First-principles data

When the gas-phase dissociative ionization e⁻ + S2Cl2 → SCl⁺ + SCl + 2 e⁻ (parent molecule: disulfur dichloride) is calculated with CCSD(T)//ωB97X-D3(BJ) (remark: not checked against measurements), the thermochemical threshold Eth(0 K) is 12.18 eV.
We ran HSE06 on r2SCAN geometries on a Zn atom (bonded to 4 O; 2.50 Å from the defect) at interstitial H (charge -1; as a hydroxyl; nearest metals Zn at 2.5 Å, In at 2.7 Å, Zn at 2.7 Å, In at 3.0 Å and Ga at 3.1 Å) in a-In–Ga–Zn–O with cation ratio In:Ga:Zn = 2:2:1 (remark: such values missed their lab check; a learned potential made the glass; metals trap two of the electrons, and in HSE06 such forms are almost never as stable as charge +1) and found that its zinc-67 quadrupolar coupling C_Q is -13.6 MHz.
We ran r2SCAN molecular dynamics on the recoil ejection of TiO from the surface of bare TiN(100) + 1.4 O/nm² (COM kick to TiO along the outward normal, E_recoil = 7.891 eV, 5 Ti-N bonds to slab, group's Ti at depth 1.66 Å from topmost atom, A_cell = 0.71 nm², T = 0 K, one run) and found that its potential energy change at 167.54 fs is 7.15 eV.
We ran HSE06 on r2SCAN geometries on an O vacancy (charge +1; the missing O was bonded to 2 Ga and 1 Zn; nearest metals Ga at 1.6 Å, Ga at 1.7 Å, Zn at 2.2 Å, Ga at 2.9 Å and Ga at 3.2 Å) in a-GaZnO (Ga:Zn = 5:1) (remark: not checked against measurements; a learned potential made the glass; this form is never the stable one in HSE06) and found that its standard deviation of the full EPR spectrum due to In, Ga and H hyperfine splittings is 61.3 mT, its standard deviation of the complete electron paramagnetic resonance line shape from hyperfine coupling to all indium, gallium and hydrogen nuclei but the single largest contributor is 34.8 mT and its effective fraction of the ~170-atom cell over which the spin is delocalised (participation ratio) is 0.043.
We ran transition-state theory on HSE06-D3(BJ)//r2SCAN+rVV10 on the reaction O-[C6H11]* + MoO2Cl2 → O-MoOCl2(O[C6H11])* at a full inhibitor layer of 3-hexyne (bound by hexyne + H* → C6H11*; 2.5 per nm²) on amorphous HfO2 with 6.7 OH/nm² (1.19 nm² surface unit cell, gas-phase pressure of 10 Pa) (remark: not checked against measurements; from a constrained structure, not a true saddle; one patch of a glass that a learned potential made; with estimated vibrations) and found that its log10 of the net rate per site in s⁻¹ at 250 °C, ignoring competing reactions is -13.4, its log10 of the net rate per site in s⁻¹ at 400 °C, ignoring competing reactions is -10.6 and its log10 of the net rate per site in s⁻¹ at 550 °C, ignoring competing reactions is -8.8.
When the reaction CH3* → CH3(g) (desorption of a radical) at a surface Si atom on otherwise H-covered 4H-SiC(0001) (a neighbouring Si bears H, 0.98 nm² cell) is calculated with r2SCAN+rVV10, the length of the Si-C bond before it breaks is 1.87 Å.
When the gas-phase oxidative addition MoCp(CO)(NO) + CH4 → MoH(CH3)Cp(CO)(NO) is calculated with ωB97X-D3(BJ), the product C-H distance for the bond that was broken is 3.62 Å, the MBO(C···H) for the cleaved bond in the product is 0.00, the length of the new molybdenum–carbon bond in the reaction product is 2.22 Å, the Mayer bond index for the Mo-C bond formed in the product is 1.04, the length of the new molybdenum–hydrogen bond in the reaction product is 1.69 Å and the Mayer bond index for the Mo-H bond formed in the product is 0.76.
When Mn on Zn's site in wurtzite ZnO (space group P63mc) (charge +1, spin 2, about Cs symmetry, nucleus: O with 1 Mn at 1.90 Å and 3 Zn at 2.02 to 2.07 Å, 1.9 Å from the atom with the most spin) is calculated with r2SCAN on HSE06 geometries (remark: in a test radical the isotropic part was over 25% off the all-electron value), the isotropic hyperfine interaction with the oxygen-17 nucleus is -8.94 MHz and the ¹⁷O anisotropic hfi parameter (A∥ − a)/2 is 2.59 MHz.
When the aqueous wet-etch step in which water breaks the Ge-H bond of the germanium model cluster GeH(GeH3)2-H (no further explicit waters, etchant at 1 mol/L, direct path with no adduct) is calculated with ωB97M-V/C-PCM//B3LYP-D4 (remark: this method missed its lab check; ωB97M-V's barriers for Ge and SiGe are far above those from measured etch rates), the effective activation Gibbs energy at 25 °C (maximum rise above the lowest preceding minimum, reactants included) is 212.8 kJ/mol and the log10 of the per-bond transition state theory rate in s⁻¹ at 25 °C in pure H2O is -24.5.
We ran PBEsol (partly with r2SCAN force constants) + T-matrix and Boltzmann transport on K(i) in Si (BTE-RTA, T = 300 K, q = +1, n_def = 1e20 cm⁻³, carrier-phonon scattering not included) (remark: the same calculation in r2SCAN missed its lab check on dopants that give free carriers) and found that its upper cutoff frequency for 50% of the cumulative phonon thermal conductivity is 1.5 THz and its mean free path below which phonons carry 50% of the heat is 1800 nm.
We ran DFT-r2SCAN on Ti(W) in W (remark: the same calculation in PBEsol missed its lab check) and found that its defect relaxation volume is -0.5 Å3, its dE_f/dε for biaxial strain in the (110) plane, tension positive is 13 meV/% and its strain derivative of the defect formation energy under uniaxial tension along [100] is 5 meV/%.
When O at the Σ9 symmetric tilt grain boundary with [1-10] tilt axis and (114) habit plane in fcc Ir (one impurity atom per 1.25 nm²) is calculated with DFT-r2SCAN (remark: this method missed its lab check), the E_seg at the most favorable segregation site, relative to a substitutional site in bulk Ir (negative if bound) is -1.52 eV.
We ran rev-vdW-DF2 on BNB(a) → BN(a) + B(a) on the Ru(10-15) facet (remark: not checked against measurements) and found that its surface reaction energy ΔE, each adsorbate in its own cell is -0.20 eV.
When an In atom (bonded to 5 O; 3.90 Å from the defect) at an O vacancy holding two H (charge 0; as two H on metals; the missing O was bonded to 1 In and 2 Ga; nearest metals Ga at 1.8 Å, In at 2.2 Å, Ga at 2.5 Å, Ga at 2.9 Å and Ga at 3.5 Å) in a-InGaO (In:Ga = 3:1) is calculated with LAK on r2SCAN geometries (remark: such values missed their lab check, which had only other elements; a learned potential made the glass), the ¹¹⁵In NQCC (C_Q) is 261 MHz.
We ran optB88-vdW//r2SCAN+rVV10 on MoO2Cl2 adsorbed on a full inhibitor layer of (diethylamino)trimethylsilane (bound by SiMe3(NEt2) + H* → SiC3H9* + C4H11N; 2.8 per nm²), less one molecule per cell, on amorphous SiO2 with 4.1 OH/nm² (1.45 nm² supercell) (remark: not checked against measurements; one patch of a glass that a learned potential made; the slab has a lower form) and found that its molecular adsorption energy (negative if bound) is -0.62 eV.
We ran r2SCAN+rVV10 on the added Co atom (originally bonded to 4 Cl) carrying 1 acac (the surface has 1 Cl fewer) on CoCl2(10-14) plus one CoCl2 unit (1.49 nm² surface cell) and found that its Bader charge of the Co atom is 1.27 e, its net Bader charge of all ligands is -0.62 e, its outward shift of the Co atom is 0.63 Å, its shortest Co–surface bond length is 2.22 Å and its number of surface atoms still bonded to the Co atom is 2.